According to vdW-DF3-opt1, Pd₂Si (dipalladium silicide) in Fm3̄m has a bulk modulus of 175 GPa. According to HISS, PdBa₄ in Pm3̄m (on the lattice of Ba4Ni) has a bulk modulus of 17 GPa. According to HSE06+D3, TeAsBr in P2₁/m has a bulk modulus of 17 GPa. According to DFT-PBEsol, Co₃Nb₄ in P6/mmm has a bulk modulus of 226 GPa.